Within PET-OMAD-S+D3(BJ) (machine-learned potential), monoclinic CuP$_2$ (110) (space group P2$_1$/c, #14) (10.6 Å thick film) is found to have a surface energy of 1.23 J m⁻².
Within DFT-r2SCAN, the (100) surface of D023 ZrAl3 (space group I4/mmm) (6.0 Å film) is found to have a surface energy of 1.84 J m⁻².
In experiments on SiO2 (quartz, P3121), the mean surface energy is 0.78 J/m² (powder). Within optB88-vdW, the (0001) surface of α-quartz SiO2 (space group P3121) (12.9 Å film) (remark: doubtful: it includes the strain energy of another functional's geometry) is found to have a surface energy of 2.41 J m⁻².
triclinic Mg$_7$CdZn$_2$S$_6$Se$_4$ (space group P1, #1) was studied in DFT-PBE (remark: doubtful: it includes the strain energy of another functional's geometry), where its mixing energy relative to Cd$_4$ZnS$_3$Se$_2$ and Mg$_4$ZnS$_3$Se$_2$ in the Imm2 structure equals -0.538 meV atom⁻¹.
Si replacing Ga (SiGa) (site 2 of 3) in monoclinic GaAlSb$_2$ (space group Pm, #6) (substituted fraction x = 1/6) was studied in DFT-r2SCAN, where its substitution energy equals 1.53 eV.
Within optB86b-vdW, H4MnO2BrCl (space group Cm) (remark: not the ground state; doubtful: it includes the strain energy of another functional's geometry) is found to have a mixing energy relative to H$_4$MnO$_2$Cl$_2$ and H$_4$MnO$_2$Br$_2$ in the C2/m structure of 2.928 meV atom⁻¹.
orthorhombic Al₁₀GaInAs₁₂ (space group Amm2, #38) was studied in DFT-r2SCAN, where its theoretical VBM–CBM gap equals 1.71 eV.
B20 CrSi was studied in DFT-r2SCAN, where its D(E) averaged from about 0.2 eV below to about 0.2 eV above E$_F$ equals 0.983 states/eV per atom.
Within MS2, AlB2-type VB$_2$ (11$\bar{2}$0) (space group P6/mmm, #191) (9.0 Å thick film) is found to have a D(E) averaged from about 0.2 eV below to about 0.2 eV above E$_F$ of 0.430 states/eV per atom.
Within DFT-PBEsol, B27-TiB (001) (4.5 Å thick film) is found to have a surface energy of 3.31 J m⁻².
MnFeGe4 (space group I422) was studied in DFT-PBE, where its D(E) averaged from about 0.2 eV below to about 0.2 eV above E$_F$ equals 0.555 states/eV per atom, its degree of spin polarisation around E$_F$ equals -26.50 % and its max. atomic spin moment m$_s$ equals 1.534 μB.
Within DFT-PBEsol, orthorhombic NbPt$_2$ (space group Immm, #71) is found to have a D(E) averaged from about 0.2 eV below to about 0.2 eV above E$_F$ of 0.577 states/eV per atom and a mean magnitude of the group velocity on the Fermi surface of 5.903 10⁵ m/s.
triclinic Cs$_2$Ge$_2$ICl$_2$Br$_3$ (space group P1, #1) was studied in PET-OMat-S+D3(BJ) (machine-learned potential), where its enthalpy of formation equals -1.42 eV per atom.
Within SevenNet-l3i5 (machine-learned potential), a neutral Si antisite on the Sn site (SiSn) in orthorhombic Si$_3$Ge$_2$Sn (space group Imm2, #44) (relative to the pure elements, supercell of 30 atoms) is found to have an E$_f$ of -0.11 eV.
Within MACE-MPA-0+D3(BJ) (machine-learned potential), rhombohedral Al$_3$InAsSb$_3$ (11$\bar{2}$0) (space group R3m, #160) (8.7 Å thick film) is found to have a surface energy of 0.85 J m⁻².
When undoped In2O3 (corundum (α), R-3c) is measured, the optical gap is 3.7 eV. Within DFT-PBEsol, Sn substituting for In in corundum-type In2O3 (space group R-3c) (1 in 16) is found to have a theoretical widest DOS gap near the Fermi level E$_F$ of 0.934 eV and a theoretical HOMO-LUMO energy gap ΔE$_{HL}$ of 0.000 eV.
Within DFT-r2SCAN, Sn substituting for Mg in MgMnO3 (space group R-3) (1 in 8) is found to have an a of 4.988 Å, a c-axis lattice parameter of 13.75 Å, a mean distance between the dopant and its 6 nearest neighbours of 2.067 Å and a volumetric strain based on volume per atom of 2.794 %.
An atomically thin sheet of monoclinic Sn$_2$SSe$_3$ (space group Pm, #6) (layer number N = 1) was studied in PBE+D3(BJ) (remark: doubtful), where its IP equals 6.10 eV.
Within r2SCAN+D3(BJ), a neutral Se antisite on the Te site (SeTe) (site 4 of 5) in monoclinic BiSb$_3$SeTe$_5$ (space group Cm, #8) (periodic cell with 30 atoms) is found to have an average outward relaxation of the first-neighbor shell around the defect of -0.066 Å and a maximum host-atom displacement Δr$_{max}$ of 0.067 Å.
rhombohedral ScGa$_3$O$_6$ (space group R$\bar{3}$, #148) was studied in optB88-vdW, where its CBM effective mass equals 0.35 m₀.
A neutral vacancy on the P sublattice (VP) in orthorhombic Al$_4$PAs$_2$Sb (space group Pmm2, #25) (periodic cell with 32 atoms) was studied in DFT-PBEsol, where its net spin magnetic moment per cell equals 0.998 μB and its max. atomic spin moment m$_s$ equals 0.067 μB.
Within DFT-PBEsol, the (001) surface of rock-salt NaBr (space group Fm-3m) (11.9 Å film) is found to have a mean distance to the closest neighbouring atom of 2.933 Å, a distance between the top and bottom atomic planes of the slab of 9.012 Å and a minimum nearest-neighbour distance of 2.906 Å.
trigonal KAgBr$_2$ (10$\bar{1}$0) (space group P$\bar{3}$m1, #164) (3.7 Å thick film) was studied in PW91, where its IP equals 5.47 eV.
Within DFT-PBE, a neutral vacancy on the Sc sublattice (VSc) (3-fold site) in hexagonal Sc$_2$SeTe$_2$ (space group P$\bar{6}$m2, #187) (periodic cell with 35 atoms) is found to have an average outward relaxation of the first-neighbor shell around the defect of -0.250 Å and a maximum host-atom displacement Δr$_{max}$ of 0.291 Å.
The (100) surface of Ta2W (space group Fmmm) (4.8 Å film) was studied in DFT-PBEsol, where its mean distance to the closest neighbouring atom equals 2.627 Å, its distance between the top and bottom atomic planes of the slab equals 2.878 Å and its minimum nearest-neighbour distance equals 2.604 Å.
Within SevenNet-0 (machine-learned potential), tetragonal RuNiAl$_2$ (space group P4/mmm, #123) is found to have a Voigt–Reuss–Hill shear modulus of 49.85 GPa, an aggregate Young's modulus Y (VRH) of 139.0 GPa, a second-order elastic constant C$_{11}$ of 271.4 GPa, a second-order elastic constant C$_{12}$ of 215.0 GPa, a second-order elastic constant C$_{13}$ of 185.6 GPa and a second-order elastic constant C$_{33}$ of 266.5 GPa.
Within DFT (LDA), hexagonal CuSe (10$\bar{1}$0) (space group P6$_3$/mmc, #194) (6.7 Å thick film) (remark: doubtful: it includes the strain energy of another functional's geometry) is found to have a surface energy of 0.66 J m⁻².
Within DFT-r2SCAN, a neutral W antisite on the Ni site (WNi) in monoclinic NiWO$_4$ (space group P2/c, #13) (periodic cell with 24 atoms) (remark: not the ground state; doubtful: the result may have an error that comes from the set-up or the analysis) is found to have a max. atomic spin moment m$_s$ of 1.563 μB.
Within DFT-r2SCAN, trigonal ScInAlN$_3$ (space group P$\bar{3}$m1, #164) is found to have a theoretical widest DOS gap near the Fermi level E$_F$ of 1.386 eV and a theoretical HOMO-LUMO energy gap ΔE$_{HL}$ of 1.386 eV.
A neutral Si vacancy in SnSiO4 (space group Cmmm) (under +0.8% of biaxial strain in the (001) plane ({001} on the underlying tetragonal axes), 24-atom cell) was studied in PBE+D3(BJ), where its net spin magnetic moment per cell equals 3.978 μB and its max. atomic spin moment m$_s$ equals 0.356 μB.
Within DFT (LDA), trigonal CdMgTe$_2$ (11$\bar{2}$0) (space group P3m1, #156) (11.4 Å thick film) is found to have a conduction band minimum below the vacuum level of 3.71 eV.
cubic Cs$_2$NiF$_6$ (space group Fm$\bar{3}$m, #225) was studied in DFT-PBEsol, where its cell volume per atom equals 19.1 Å³/atom.